We ran DFT (r2SCAN) on vacancy-mediated Ca diffusion in cubic RuTi (No. 221) (Ca substituting for Ru together with an Ru vacancy as the initial state, whose lowest-energy solute-vacancy complex places Ca on an Ti site) (remark: a structure wasn't relaxed in its final electronic state) and found that its q_Bader(Ca) at the transition state is 1.02 e, its m_Ca at the TS is 0 μB, its relaxation volume ΔV_rel at the transition state is 12.8 Å3, its shortest Ca–Ti separation in the transition-state geometry is 2.73 Å and its shortest Ca–Ru separation in the transition-state geometry is 3.03 Å.

When vacancy-mediated Ca diffusion in orthorhombic molybdenum mononitride (MoN) (No. 62) (on the Mo site, paired with a V_Mo, axes b < c < a) is calculated with DFT (r2SCAN) (remark: a structure wasn't relaxed in its final electronic state), the q_Bader(Ca) at the transition state is 1.35 e, the m_Ca at the TS is 0.02 μB, the relaxation volume ΔV_rel at the transition state is 5.0 Å3, the shortest Ca–N separation in the transition-state geometry is 2.25 Å and the shortest Ca–Mo separation in the transition-state geometry is 2.81 Å.

We ran DFT (r2SCAN) on Ca migration by the vacancy mechanism in NbN (P-6m2) (on Nb's site, paired with a vacancy of Nb) (remark: a structure wasn't relaxed in its final electronic state) and found that its Bader charge of Ca in the lowest-energy configuration is 1.30 e, its magnetic moment of the calcium atom in the minimum-energy configuration is 0.11 μB, its defect relaxation volume in the ground state is -0.6 Å3, its d_min(Ca-N) in the lowest-energy configuration is 2.27 Å and its d_min(Ca-Nb) in the lowest-energy configuration is 2.87 Å.

When vacancy-mediated Ca diffusion in cubic wolfram (W) (No. 223) (occupying the W lattice site, associated with a missing W atom) is calculated with DFT (r2SCAN), the Bader charge of Ca in the lowest-energy configuration is 1.20 e, the magnetic moment of the calcium atom in the minimum-energy configuration is 0 μB, the defect relaxation volume in the ground state is -0.9 Å3 and the d_min(Ca-W) in the lowest-energy configuration is 2.71 Å.